First-principles data

| Crystal | Space group | System | Method | Surface energy per unit area [J m-2] |
|---|---|---|---|---|
| CdZn2Te3 | I-4m2 | (100) surface, 4.4 Å film | DFT (PBEsol) | 0.26 |